The reaction SiH3(NiPr2) → SiH2(NiPr2)* + H* (SiH3(NiPr2) = (diisopropylamino)silane) at a full inhibitor layer of aniline (bound by aniline → C6H6N* + ½ H2; 2.6 per nm²) on clean (110) facet of Mo (1.54 nm² cell, gas at 10 Pa) was studied in transition-state theory on rev-vdW-DF2//r2SCAN+rVV10 (remark: not checked against measurements; with estimated vibrations), where its Arrhenius activation energy of the reaction from the adsorbed state (250 °C) equals 1.33 eV, its log10 of the rate constant of the reaction from the adsorbed state in s⁻¹ (250 °C) equals -0.8 and its log10 of the reaction probability per collision (250 °C) equals -14.5.

The reaction O-H* + Hf(NMe2)4 → O-Hf(NMe2)3* + HNMe2 (Hf(NMe2)4 = tetrakis(dimethylamido)hafnium) at a full inhibitor layer of aniline (bound by aniline + OH* → C6H6N* + H2O; 2.7 per nm²), less one molecule per cell, on OH-terminated amorphous TiO2 (4.1 OH nm⁻²) (1.46 nm² cell, gas at 10 Pa) was studied in transition-state theory on HSE06-D3(BJ)//r2SCAN+rVV10 (remark: not checked against measurements; from a constrained structure, not a true saddle; one patch of a glass that a learned potential made; with estimated vibrations), where its Arrhenius activation energy of the reaction from the adsorbed state (250 °C) equals 0.65 eV, its log10 of the rate constant of the reaction from the adsorbed state in s⁻¹ (250 °C) equals 6.9, its log10 of the reverse rate constant in s⁻¹ (250 °C) equals -1.1 and its log10 of the reaction probability per collision (250 °C) equals 0.0.

The reaction [C5H7O2]* + HfI4 → I* + [C5H7O2]HfI3 at a full inhibitor layer of acetylacetone (enol) (bound by Hacac + NH2* → C5H7O2* + NH3; 3.4 per nm²), less one molecule per cell, on amorphous Si3N4 surface with 4.3 NH2 nm⁻² and 4.3 NH nm⁻² (1.16 nm² cell, gas at 10 Pa) was studied in transition-state theory on rev-vdW-DF2//r2SCAN+rVV10 (remark: not checked against measurements; its edge-sharing tetrahedra may be unusually reactive; one patch of a glass that a learned potential made; the slab has a lower form; with estimated vibrations), where its Arrhenius activation energy of the reaction from the adsorbed state (250 °C) equals 2.12 eV, its log10 of the rate constant of the reaction from the adsorbed state in s⁻¹ (250 °C) equals -7.3, its log10 of the reverse rate constant in s⁻¹ (250 °C) equals -5.0, its Arrhenius activation energy of desorption of the gaseous product (250 °C) equals 0.70 eV, its log10 of the rate constant of desorption of the gaseous product in s⁻¹ (250 °C) equals 12.9 and its log10 of the reaction probability per collision (250 °C) equals -12.1.

Within transition-state theory on optB88-vdW//r2SCAN+rVV10, the reaction O-H* + HfCp(OMe)3 → O-Hf(C5H5)(OMe)2* + MeOH (HfCp(OMe)3 = (cyclopentadienyl)trimethoxohafnium) at a full inhibitor layer of bis(dimethylamino)dimethylsilane (bound by SiMe2(NMe2)2 + H* → SiC4H12N* + C2H7N; 2.1 per nm²) on OH-terminated amorphous SiO2 (4.1 OH nm⁻²) (1.45 nm² cell, gas at 10 Pa) (remark: not checked against measurements; one patch of a glass that a learned potential made; the slab has a lower form; with estimated vibrations) is found to have a Arrhenius activation energy of the reaction from the adsorbed state (250 °C) of 0.68 eV, a log10 of the rate constant of the reaction from the adsorbed state in s⁻¹ (250 °C) of 1.7, a log10 of the reverse rate constant in s⁻¹ (250 °C) of 7.2 and a log10 of the reaction probability per collision (250 °C) of -7.6.

The reaction MoOCl4 → MoOCl3* + Cl* at a full inhibitor layer of ethanol (bound by EtOH → C2H5O* + ½ H2; 6.7 per nm²) on bare TiN(100) (1.78 nm² cell, gas at 10 Pa) was studied in transition-state theory on rev-vdW-DF2//r2SCAN+rVV10 (remark: not checked against measurements; each molecule is taken to wait as the bound ion; the adsorbed precursor is ionized, so this holds only at about one per cell; with estimated vibrations), where its Arrhenius activation energy of the reaction from the adsorbed state (400 °C) equals 0.90 eV, its log10 of the rate constant of the reaction from the adsorbed state in s⁻¹ (400 °C) equals 4.1 and its log10 of the forward rate per site in s⁻¹, ignoring the reverse reaction (400 °C) equals 1.1.

Within transition-state theory on rev-vdW-DF2//r2SCAN+rVV10, the reaction Ru(EtCp)(dmpd) → C14H19Ru* + H* (by C-H scission; Ru(EtCp)(dmpd) = (2,4-dimethylpentadienyl)(ethylcyclopentadienyl)ruthenium) at a full inhibitor layer of butylphosphonic acid (bound by BuPO3H2 → PC4H10O3* + ½ H2; 5.7 per nm²), less one molecule per cell, on clean (0001) facet of Ru (1.57 nm² cell, gas at 10 Pa) (remark: not checked against measurements; a higher saddle may lie on the way; an unconfirmed saddle; the reference layer relaxed to a lower form; with estimated vibrations) is found to have a Arrhenius activation energy of the reaction from the adsorbed state (250 °C) of 3.12 eV, a log10 of the rate constant of the reaction from the adsorbed state in s⁻¹ (250 °C) of -16.0 and a log10 of the reaction probability per collision (250 °C) of -31.2.

The reaction HfCl4 → HfCl3* + Cl* at a full inhibitor layer of acetylacetone (enol) (bound by Hacac → C5H7O2* + ½ H2; 2.7 per nm²) on clean (111) facet of Cu (1.48 nm² cell, gas at 10 Pa) was studied in transition-state theory on optB88-vdW//r2SCAN+rVV10 (remark: not checked against measurements; the inhibitors move aside, over an unknown barrier; with estimated vibrations), where its Arrhenius activation energy of the reaction from the adsorbed state (250 °C) equals 0.27 eV, its log10 of the rate constant of the reaction from the adsorbed state in s⁻¹ (250 °C) equals 10.5, its log10 of the reverse rate constant in s⁻¹ (250 °C) equals 4.4 and its log10 of the reaction probability per collision (250 °C) equals 0.0.

The reaction O-H* + Hf(OtBu)4 → O-Hf(OtBu)3* + tBuOH (Hf(OtBu)4 = tetrakis(tert-butoxo)hafnium) at a full inhibitor layer of acetic acid (bound by AcOH + OH* → C2H3O2* + H2O; 6.7 per nm²), less one molecule per cell, on OH-terminated amorphous HfO2 (6.7 OH nm⁻²) (1.19 nm² cell, gas at 10 Pa) was studied in transition-state theory on rev-vdW-DF2//r2SCAN+rVV10 (remark: not checked against measurements; a higher saddle may lie on the way; a surface atom is drawn up, over an unknown barrier; an unconfirmed saddle; crowded by its periodic images; one patch of a glass that a learned potential made; with estimated vibrations), where its Arrhenius activation energy of the reaction from the adsorbed state (250 °C) equals 1.38 eV and its log10 of the rate constant of the reaction from the adsorbed state in s⁻¹ (250 °C) equals -0.2.

Within transition-state theory on rev-vdW-DF2//r2SCAN+rVV10, the reaction O-H* + HfCl4 → O-HfCl3* + HCl at a full inhibitor layer of trimethoxy(propyl)silane (bound by Si(nPr)(OMe)3 + H* → SiC5H13O2* + CH4O; 1.6 per nm²), less one molecule per cell, on amorphous Ta2O5 with 4.7 OH per nm² (1.27 nm² cell, gas at 10 Pa) (remark: not checked against measurements; one patch of a glass that a learned potential made; the slab has a lower form; with estimated vibrations) is found to have a Arrhenius activation energy of the reaction from the adsorbed state (250 °C) of 0.55 eV, a log10 of the rate constant of the reaction from the adsorbed state in s⁻¹ (250 °C) of 7.8 and a log10 of the reaction probability per collision (250 °C) of 0.0.

The reaction Al(iBu)3 → Al(iBu)2* + iBu* (Al(iBu)3 = triisobutylaluminium) on bare W(110) (1.48 nm² cell, gas at 10 Pa) was studied in transition-state theory on r2SCAN+rVV10 (remark: this method missed its lab check on sticking probabilities), where its Arrhenius activation energy of the reaction from the adsorbed state (250 °C) equals 0.09 eV, its log10 of the prefactor of the reaction from the adsorbed state in s⁻¹ (250 °C) equals 13.5, its log10 of the rate constant of the reaction from the adsorbed state in s⁻¹ (250 °C) equals 12.7, its log10 of the reverse rate constant in s⁻¹ (250 °C) equals 4.8 and its log10 of the reaction probability per collision (250 °C) equals 0.0.

The reaction O-H* + Mo(NtBu)2(NMe2)2 → O-Mo(NtBu)2(NMe2)* + HNMe2 (Mo(NtBu)2(NMe2)2 = bis(tert-butylimido)bis(dimethylamido)molybdenum) on hydroxylated ZrO2(-111) in the monoclinic phase, with 4.5 bridging OH/nm² (1.33 nm² cell, gas at 10 Pa) was studied in transition-state theory on optB88-vdW//r2SCAN+rVV10 (remark: r2SCAN+rVV10 missed its lab check on sticking probabilities; a lower path may exist; includes a rearrangement of the surface), where its Arrhenius activation energy of the reaction from the adsorbed state (250 °C) equals 0.49 eV and its log10 of the rate constant of the reaction from the adsorbed state in s⁻¹ (250 °C) equals 8.4.

Within transition-state theory on optB88-vdW//r2SCAN+rVV10, the reaction O-H* + HfI4 → O-HfI3* + HI on OH-terminated amorphous Al2O3 (7.2 OH nm⁻²) (1.11 nm² cell, gas at 10 Pa) (remark: r2SCAN+rVV10 missed its lab check on sticking probabilities; a higher saddle may lie on the way; a lower path may exist; includes a surface proton's move; one patch of a glass that a learned potential made; other bonds change too; the slab has a lower form) is found to have a Arrhenius activation energy of the reaction from the adsorbed state (250 °C) of 0.64 eV and a log10 of the rate constant of the reaction from the adsorbed state in s⁻¹ (250 °C) of 6.3.

Within transition-state theory on r2SCAN+rVV10, the reaction O-H* + Hf(OtBu)4 → O-Hf(OtBu)3* + tBuOH (Hf(OtBu)4 = tetrakis(tert-butoxo)hafnium) on OH-covered Cu2O(100) (5.6 bridging OH per nm²), a model for native Cu oxide (1.43 nm² cell, gas at 10 Pa) (remark: this method missed its lab check on sticking probabilities; crowded by its periodic images; includes a rearrangement of the surface) is found to have a Arrhenius activation energy of the reaction from the adsorbed state (250 °C) of 0.26 eV, a log10 of the prefactor of the reaction from the adsorbed state in s⁻¹ (250 °C) of 13.2 and a log10 of the rate constant of the reaction from the adsorbed state in s⁻¹ (250 °C) of 10.7.

Within transition-state theory on ωB97M-V//r2SCAN+rVV10, the reaction Ru(tmm)(CO)3 → Ru(tmm)(CO)2* + CO (Ru(tmm)(CO)3 = tricarbonyl(trimethylenemethane)ruthenium) at a full inhibitor layer of (dimethylamino)trimethylsilane (bound by SiMe3(NMe2) + H* → SiC3H9* + C2H7N; 2.5 per nm²) on a-Si2N2O (NH2: 1.7 nm⁻², OH: 3.4 nm⁻², NH: 3.4 nm⁻²) (1.18 nm² cell, gas at 10 Pa) (remark: not checked against measurements; a spectator ligand has slipped on or left its metal; from a constrained structure, not a true saddle; its edge-sharing tetrahedra may be unusually reactive; one patch of a glass that a learned potential made; the slab has a lower form; with estimated vibrations) is found to have a Arrhenius activation energy of the reaction from the adsorbed state (250 °C) of 2.59 eV, a log10 of the rate constant of the reaction from the adsorbed state in s⁻¹ (250 °C) of -11.2, a log10 of the reverse rate constant in s⁻¹ (250 °C) of 10.0 and a log10 of the reaction probability per collision (250 °C) of -24.5.